With rev-vdW-DF2, we obtain for SiHOCH₃(ads) → CH₃O(ads) + SiH(ads) on ZrSi₂(021) (Si termination, axis order c < a < b) an O-Si bond length in the transition state (breaking bond) of 2.25 Å, a ν_imag of the transition state (magnitude, slab frozen) of 193 cm-1, a net QTAIM charge on the adsorbate in the transition state of -0.65 e and a change in forward activation energy on including zero-point energy of -0.05 eV.
Calculations on the reaction SiH₂OH* → SiH₂* + OH* on Mo/Si-terminated tetragonal MoSi₂(110) with rev-vdW-DF2 yield an O-Si bond length in the transition state (breaking bond) of 2.27 Å, a ν_imag of the transition state (magnitude, slab frozen) of 194 cm-1, a net QTAIM charge on the adsorbate in the transition state of -0.85 e and a change in forward activation energy on including zero-point energy of -0.03 eV.
Calculations on the surface step SiIOC(CH₃)(CHC(CH₃)(O))* → acac* + SiI* on the Ni/Si-terminated NiSi(010) surface (axes b < a < c) (acac: acetylacetonate) with rev-vdW-DF2 yield an O-Si bond length in the transition state (breaking bond) of 2.33 Å, a ν_imag of the transition state (magnitude, slab frozen) of 15 cm-1, a net QTAIM charge on the adsorbate in the transition state of -1.94 e and a change in forward activation energy on including zero-point energy of 0.00 eV.